Computed values

Crystal & Symmetry & System & Functional & Remark & Result \\
\hline
Ag₂CaMg₂ & #139 & +2% (100) biaxial strain, out-of-plane dimension fixed & PET-OMat-S (machine-learned potential) & - & lowest optical-branch frequency at the BZ center (negative for an imaginary mode) 71.44 1/cm \\
AgScTe₂ & #164 & - & DFT (r2SCAN) & doubtful: it includes the strain energy of another functional's geometry & formation energy from the elements -0.94 eV/atom \\
Al₄N₃Sb & #25 & - & DFT (PBEsol) & - & V/N 13.4 Å^3/atom \\
Pd₄W & #166 & - & hybrid DFT (HSE06) & - & formation energy from the elements -0.03 eV/atom \\